{"formula": "tetragonal ordered In0.25Ga0.5Al0.25P", "sg": "I-4", "xc": "DFT (LDA)", "In3AlP4–Ga3AlP4 mixing energy (I-42m endmembers as reference) [meV per atom]": 5.904}